Calculated properties

DFT-LDA predicts that LiTiRuAs (F-43m) has a reciprocal of the direction-averaged inverse hole effective mass of 0.762 mₑ.
r2SCAN+SOC gives FrLuS2 (P63/mmc) a reciprocal of the direction-averaged inverse hole effective mass of 0.606 mₑ.
SOGGA predicts that CsCdBiBr6 (P312) (remark: doubtful) has a reciprocal of the direction-averaged inverse hole effective mass of 6.547 mₑ.
r2SCAN+rVV10 predicts that Sn2PtSeS5 (Cm) (remark: doubtful) has a reciprocal of the direction-averaged inverse hole effective mass of 1.189 mₑ.
optB88-vdW gives Sn3S3Se2Te (R3) a reciprocal of the direction-averaged inverse hole effective mass of 0.576 mₑ.
r2SCAN meta-GGA predicts that ordered CuBS0.5Te1.5 (C2) has a reciprocal of the direction-averaged inverse hole effective mass of 0.234 mₑ and a largest normal-mode wavenumber at the simulation cell's Brillouin-zone center of 580.9 cm^-1.
GGA-PBEsol gives Y5GaN6 (P2/m) a reciprocal of the direction-averaged inverse hole effective mass of 0.348 mₑ, a Voigt–Reuss–Hill shear modulus of 92.53 GPa, a Young's modulus E in the Hill approximation of 234.3 GPa, a VRH Poisson's ratio of 0.266 and a polycrystalline longitudinal sound velocity of 6.918 km/s.
r2SCAN meta-GGA gives KPbIrH6 (P3m1) a reciprocal of the direction-averaged inverse hole effective mass of 2.156 mₑ.
r2SCAN meta-GGA gives NaLiTe (P-62m) a reciprocal of the direction-averaged inverse hole effective mass of 0.786 mₑ.
r2SCAN meta-GGA predicts that Zn4S2SeTe (P3m1) has a reciprocal of the direction-averaged inverse hole effective mass of 0.317 mₑ.
vdW-DF2 gives ordered BaLaCuS2Te0.5Se0.5 (Amm2) (remark: doubtful) a reciprocal of the direction-averaged inverse hole effective mass of 0.818 mₑ.
DFT-LDA predicts that ordered Mg0.25Cd0.75Te0.5S0.25Se0.25 (Pm) has a reciprocal of the direction-averaged inverse hole effective mass of 0.259 mₑ and an alloy formation enthalpy from the Pm parent compounds MgCd3S3Se and MgCd3Te3Se of -2.253 meV per atom.
r2SCAN meta-GGA gives CsRb3AuBr3 (Amm2) (remark: doubtful) a reciprocal of the direction-averaged inverse hole effective mass of 6.511 mₑ.
DFT-LDA gives InGeS3 (P-31m) a reciprocal of the direction-averaged inverse hole effective mass of 0.736 mₑ.
AM05+U gives CdZn2In2O6 (R3m) a reciprocal of the direction-averaged inverse hole effective mass of 1.011 mₑ.
optB88-vdW predicts that Rb2Li2SnO4 (C2/m) has a reciprocal of the direction-averaged inverse hole effective mass of 2.189 mₑ.